- Ru₂Mo, (0001) film, about 13 Å thick, with Ni for the outermost Ru: HSE12s theoretical bandgap energy 0.00 eV
- Ru3PtGeSi3, (110) film, about 11 Å thick: hybrid DFT (HSE06) theoretical bandgap energy 0.00 eV
- cadmium hexafluorozirconate [Fm3̄m], (001) surface plane, 16.9 Å film: hybrid DFT (HSE06) theoretical bandgap energy 7.74 eV
- In₂Si₂Te₅S, sheet: vdW-DF3-opt2 theoretical bandgap energy 0.79 eV